{"compound": "B2 O6 Ra1 Sn1", "space_group": "R3̄", "system": "Zr_Sn defect, 1/7 substitution", "method": "r²SCAN", "remark": "doubtful: the cell isn't fully relaxed", "ΔE_sub [eV]": -5.75}
{"compound": "low cristobalite (SiO₂)", "system": "(001) facet, 5.3-Å-thick slab", "method": "r2SCAN+rVV10", "E_vac − E_CBM [eV]": 4.10, "lab value": "SiO2 (phase not stated): electron affinity 0.9 eV"}
{"compound": "CsNaHgTe2", "space_group": "C2/m", "system": "neutral Na vacancy, 30-atom cell, from the pure elements", "method": "r²SCAN", "E_f [eV]": 2.81}
{"compound": "B6 Nb7 S1", "space_group": "C2", "system": "middle pair", "method": "CHGNet 0.3.0 (machine-learned potential)", "energy change ΔE on forming the pair from isolated defects [eV]": 0.024}